Calculated properties

RPBE on r2SCAN geometries predicts that a Ca_Zr center in Zr (zirconium) (P6_3/mmc, no. 194) (remark: not checked against measurements) has a heat of solution of Ca from bulk calcium of 1.06 eV.

r2SCAN+rVV10 predicts that a van der Waals heterobilayer of ZnBr2 (CdI2 structure) on SnSe2, antiparallel, in AbC BaC stacking (stacking written from the bottom layer up, anion sites capitalized, lattice mismatch fully accommodated by strain) (remark: not checked against measurements) has a theoretical E_gap of 1.04 eV.

r2SCAN+rVV10 on rev-vdW-DF2 geometries gives an ordered monolayer of the phosphonic acid C6H7O3P (R-PO(OH)2 → RPO3* + H2, R = phenyl) on bare RuAl(110) (3.19 molecules per nm², 2 per cell) (remark: not checked against measurements; r2SCAN+rVV10's magnetism here may be an artefact; the molecules pull a cation off the surface, and may etch it) a SAM formation energy per molecule vs the unfunctionalized surface and gas-phase precursor (negative if exothermic) of -2.90 eV.

r2SCAN on HSE06 geometries predicts that a Ge_P center in InP (indium phosphide) (charge 0, spin 1/2, about C1 symmetry, nucleus: P with 4 In at 2.56 to 2.59 Å, 4.11 Å from the atom with the most spin) (remark: sensitive to the k-mesh) has a ∫(ρ↑ − ρ↓) dV over the atom's Voronoi cell of 0.069 electrons.

r2SCAN-D4/SMD//B3LYP-D4 predicts that the aqueous-phase hydrolysis of the Sc-N linkage by water in the ScF2(H2O)-NHSc(OH)2(H2O) cluster representing ScN (neat H₂O, hydrolytic route, 3 added explicit H₂O) (remark: this method missed its lab check; includes the metal's uptake of water; the metal may hold too few waters; forms with a further bridge, which can be much lower, were left out) has a reactant-complex free energy at 25 °C, referenced to the free reactants of -82.0 kJ mol⁻¹, a free energy of the activated complex relative to the isolated reactants, Sc-N rupture and H transfer, 25 °C of -40.5 kJ mol⁻¹ and a ΔGPC relative to isolated reactants (T = 25 °C) of -148.4 kJ mol⁻¹.

r2SCAN+rVV10 gives a C atom (in a molecule with no bond to the surface; bonded to 3 H and C; one of 3 alike) of intact adsorbed tBuCOOH on α-cristobalite SiO2(101) with 2.4 OSiMe3 and 2.4 OH per nm² (coverage 0.61 per nm²) (remark: one of several forms of this termination; at best metastable, as a reacted form is lower) a bond length d(C-H) of 1.09 angstrom, a bond distance R(C–C) of 1.54 angstrom and a height z (z = 0 at the top heavy atom of the adsorbate-free surface) of 2.0 angstrom.

r2SCAN on HSE06 geometries predicts that Mn on Ga's site next to interstitial F in wurtzite GaN (P63mc) (charge -1, spin 2, about Cs symmetry, nucleus: Ga with 4 N at 1.96 to 2.01 Å and 1 F at 2.04 Å, 3.15 Å from the atom with the most spin, mean of 2 alike) (remark: the isotropic part lacks core polarization; in a test radical the isotropic part was over 25% off the all-electron value) has a Fermi contact term for ⁶⁹Ga of 6.31 MHz and a Ga-69 dipolar hyperfine constant A_dip (A∥ = A_iso + 2A_dip) of 0.95 MHz.

PBE0-D3(BJ)/SMD//B3LYP-D4 predicts that Si–C bond cleavage in the low-k organosilicate cluster model Si(OH)2F–CH3 by OH⁻ with N(CH3)4⁺ in aqueous solution (3 more waters included explicitly, 1 mol dm⁻³ etchant with its components already associated, proceeds associatively) (remark: this method missed its lab check) has a reactant-complex free energy at 25 °C, referenced to the free reactants of -23.8 kJ mol⁻¹, a relative Gibbs energy of TS1 (Si-O formation, 25 °C, separated reactants taken as zero) of 35.0 kJ mol⁻¹, a ΔG of the adduct intermediate with respect to the separate reactants at 25 °C of 7.1 kJ mol⁻¹, a relative free energy of TS2 at 25 °C (Si-C cleavage and H transfer, separated reactants taken as zero) of 107.6 kJ mol⁻¹ and a ΔGPC relative to isolated reactants (T = 25 °C) of -103.5 kJ mol⁻¹.

rev-vdW-DF2 gives an ordered monolayer of the carboxylic acid C12H22O2 (R-COOH → RCOO* + H*, R = undec-10-enyl, H* on a surface anion) on bare rutile TiO2(110) (3.49 molecules per nm², 2 per cell) (remark: this kind of calculation missed its lab check; sensitive to the slab's thickness; such changes were mostly too negative; protons moved, so the layer isn't quite the equation's product) a WF shift vs. uncoated substrate (flat-band vacuum-level step) of -1.42 eV.

G0W0@r2SCAN + r2SCAN relaxation energies predicts that a Pt_Al center in InAlP2 (P-4m2, no. 115) (remark: spin-orbit coupling matters here, and is left out; less sure for a partly filled d or f shell; a charge may not be stable; not converged with the cell's size; not checked against measurements) has a (2+/+) charge transition level above the VBM of 0.03 eV.

detailed balance with unit sticking on rev-vdW-DF2 gives CH3 adsorbed on Al/Cu-terminated θ-CuAl2(101) (remark: this method missed its lab check on binding energies) a log10 k_des (s⁻¹) at 200 °C of -6.5, a log10 k_des (s⁻¹) at 300 °C of -2.7 and a log10 k_des (s⁻¹) at 400 °C of 0.0.

RPBE gives diffusion of the interstitial O along the coincidence interface of tetragonal MoSi2(110) with Ru(0001) (surface cell ratio 7:19, misorientation 4.2°, Ru strain ε1 = 1.6%, ε2 = 1.3%) (remark: the same calculation in r2SCAN missed its lab check; an idealized interface) a segregation energy of the defect from the MoSi2 lattice interior (negative = trapped at the boundary) of -1.53 eV.

HSE06 gives a nearest-neighbor Si_Al–N_i pair in AlN (aluminum nitride) (charge +1, spin 1/2, about Cs symmetry, nucleus: N with 1 N at 1.35 Å, 1 Si at 1.70 Å and 3 Al at 2.17 to 2.24 Å, part of the defect and with the most spin) a principal component of A(¹⁴N) with the smallest absolute value of -9.09 MHz, a principal component of A(¹⁴N) with the second-largest magnitude of -9.75 MHz, a ¹⁴N HFC tensor principal value of greatest magnitude of 67.3 MHz and a core contribution to A_iso(¹⁴N) of -25.1 MHz.

r2SCAN on HSE06 geometries gives C on O's site next to Zr on Hf's site in monoclinic HfO2 (P21/c) (charge +3, spin 1/2, on the O site with 3 Hf at a mean 2.08 Å, about C1 symmetry, nucleus: C with 2 O at 1.38 to 1.40 Å, 2 Hf at 2.31 to 2.45 Å and 1 Zr at 2.63 Å, part of the defect and with the most spin) a ∫(ρ↑ − ρ↓) dV over the atom's Voronoi cell of 0.542 electrons.

r2SCAN on HSE06 geometries gives a nearest-neighbor Al_Zr–H_i pair in monoclinic zirconia (charge +1, spin 1/2, about C1 symmetry, nucleus: O with 3 Zr at 2.05 to 2.17 Å, 2.67 Å from the atom with the most spin) (remark: a lower, rearranged state exists) an e²qQ/h for ¹⁷O of -0.87 MHz and a ∫(ρ↑ − ρ↓) dV over the atom's Voronoi cell of 0.078 electrons.

HSE06 gives interstitial O near the interface of HfO2/SiO2 on Si0.5Ge0.5(001) strained to Si (6.7 Å into the Si0.5Ge0.5 from interface 1, the upper (001) face of Si0.5Ge0.5 against SiO2, bonded to 2 Si at charge 0) (remark: one site in one model) a M_tot (spin) for charge state 0 of 0.00 Bohr magnetons, a shortest bond length of the O atom, to Si, charge state 0 of 1.610 angstrom and an IAO charge of the O atom, charge state 0 of -0.92 e.